Q: What does DFT (PBEsol) give for a sheet of In₅GaTeSe₅?
A: The mean distance to the nearest neighbour is 2.615 Å, the height between the outermost atoms is 5.551 Å, the lattice constant a is 3.991 Å, the lattice constant b is 20.75 Å, the mean distance from Se to its 3 nearest neighbours is 2.622 Å and the mean distance from Te to its 3 nearest neighbours is 2.748 Å.

Q: What does DFT (PBEsol) give for the (10-10) surface of Nb2CN (space group P-3m1) (10.4 Å film)?
A: The mean distance to the nearest neighbour is 2.155 Å, the distance between the film's outermost nuclei is 9.056 Å and the shortest distance between two atoms is 2.106 Å.

Q: What does DFT (PBEsol) give for the (110) surface of MnCo (space group No. 221) (7.9 Å thick film)?
A: The mean distance to the nearest neighbour is 2.366 Å, the distance between the film's outermost nuclei is 6.033 Å and the shortest distance between two atoms is 2.307 Å.

Q: What does PBE+D3(BJ) give for a sheet of WMoSe4 (space group Pmma) (1 layer)?
A: The mean distance to the nearest neighbour is 2.532 Å, the height between the outermost atoms is 3.361 Å, the lattice constant a is 3.282 Å and the lattice constant b is 5.687 Å.

Task: estimate the DFT (PBEsol) result for the (001) surface of InVO₃ (space group No. 62) (7.8 Å thick film).
Answer: mean distance to the nearest neighbour 1.952 Å, distance between the film's outermost nuclei 7.399 Å and shortest distance between two atoms 1.763 Å

Task: estimate the PBE+D3(BJ) result for a sheet of WSeTe (space group No. 62) (layer number N = 1).
Answer: mean distance to the nearest neighbour 2.598 Å, height between the outermost atoms 3.797 Å, lattice constant a 3.395 Å and lattice constant b 5.853 Å

Q: What does DFT (PBEsol) give for the (0001) surface of 1T-Li₂MnO₂ (10.5 Å thick film)?
A: The mean distance to the nearest neighbour is 1.993 Å, the distance between the film's outermost nuclei is 9.049 Å and the shortest distance between two atoms is 1.933 Å.

Task: estimate the DFT (PBEsol) result for the (11-20) surface of Sc₂O₃ (scandium oxide) (space group No. 160) (6.8 Å thick film).
Answer: mean distance to the nearest neighbour 1.981 Å, distance between the film's outermost nuclei 5.354 Å and shortest distance between two atoms 1.943 Å

Task: estimate the DFT (PBEsol) result for the (11-20) surface of WZ aluminum arsenide (12.0 Å thick film).
Answer: mean distance to the nearest neighbour 2.436 Å, distance between the film's outermost nuclei 10.45 Å and shortest distance between two atoms 2.405 Å

Q: What does DFT (PBE) give for the (10-10) surface of Na₃Cl₂I (space group No. 164) (11.0 Å thick film)?
A: The mean distance to the nearest neighbour is 2.741 Å, the distance between the film's outermost nuclei is 9.148 Å and the shortest distance between two atoms is 2.618 Å.

Task: estimate the DFT (r2SCAN) result for the (110) surface of ScAlN2 (space group P4/mmm) (15.0 Å film).
Answer: mean distance to the nearest neighbour 2.097 Å, distance between the film's outermost nuclei 13.02 Å and shortest distance between two atoms 1.973 Å

Q: What does DFT (PBEsol) give for the (100) surface of TaWN₂ (space group No. 31) (9.2 Å thick film)?
A: The mean distance to the nearest neighbour is 1.970 Å, the distance between the film's outermost nuclei is 7.929 Å and the shortest distance between two atoms is 1.895 Å.

Q: What does DFT (PBE) give for the (100) surface of CoNiSi4 (space group C2/m) (6.2 Å film)?
A: The mean distance to the nearest neighbour is 2.295 Å, the distance between the film's outermost nuclei is 4.485 Å and the shortest distance between two atoms is 2.273 Å.

Task: estimate the DFT (PBEsol) result for the (001) surface of Mg₂ZnO₃ (space group No. 12) (5.7 Å thick film).
Answer: mean distance to the nearest neighbour 1.984 Å, distance between the film's outermost nuclei 4.659 Å and shortest distance between two atoms 1.945 Å

Task: estimate the DFT-LDA result for the (101) surface of Hf₂Si (dihafnium silicide) (space group No. 140) (10.0 Å thick film).
Answer: mean distance to the nearest neighbour 2.671 Å, distance between the film's outermost nuclei 8.470 Å and shortest distance between two atoms 2.579 Å

Task: estimate the DFT-LDA result for the (100) surface of WMoSi₄ (space group No. 12) (3.9 Å thick film).
Answer: mean distance to the nearest neighbour 2.480 Å, distance between the film's outermost nuclei 2.439 Å and shortest distance between two atoms 2.439 Å

Task: estimate the DFT (PBEsol) result for a (0001) film of Bi (bismuth) (roughly 8 Å in thickness, outermost Bi sites occupied by Sb).
Answer: mean distance to the nearest neighbour 3.020 Å, height between the outermost atoms 5.415 Å and distance from a replaced site to the nearest atom of the rest of the film 3.020 Å

Task: estimate the DFT (PBEsol) result for the (010) surface of Pb₃HgSeTe₃ (space group No. 38) (18.2 Å thick film).
Answer: mean distance to the nearest neighbour 2.867 Å, distance between the film's outermost nuclei 17.50 Å and shortest distance between two atoms 2.778 Å

Task: estimate the DFT (PBEsol) result for the (10-10) surface of CrTaC₂ (space group No. 166) (5.3 Å thick film).
Answer: mean distance to the nearest neighbour 1.925 Å, distance between the film's outermost nuclei 4.312 Å and shortest distance between two atoms 1.821 Å

Q: What does DFT (r2SCAN) give for the (10-10) surface of wurtzite gallium arsenide (3.4 Å thick film)?
A: The mean distance to the nearest neighbour is 2.401 Å, the distance between the film's outermost nuclei is 1.752 Å and the shortest distance between two atoms is 2.401 Å.

Q: What does DFT (PBEsol) give for the (100) surface of BaSrTiSnO₆ (space group No. 82) (5.7 Å thick film)?
A: The mean distance to the nearest neighbour is 2.018 Å, the distance between the film's outermost nuclei is 4.806 Å and the shortest distance between two atoms is 1.753 Å.

Q: What does DFT (PBEsol) give for the (11-20) surface of TlAlPAs (space group No. 156) (4.1 Å thick film)?
A: The mean distance to the nearest neighbour is 2.405 Å, the distance between the film's outermost nuclei is 2.936 Å and the shortest distance between two atoms is 2.314 Å.

Q: What does DFT-LDA give for the (10-10) surface of MnPdGe (space group No. 189) (10.0 Å thick film)?
A: The mean distance to the nearest neighbour is 2.504 Å, the distance between the film's outermost nuclei is 8.268 Å and the shortest distance between two atoms is 2.399 Å.

Q: What does DFT (PBEsol) give for the (110) surface of AlCu (space group No. 123) (3.9 Å thick film)?
A: The mean distance to the nearest neighbour is 2.536 Å, the distance between the film's outermost nuclei is 2.096 Å and the shortest distance between two atoms is 2.536 Å.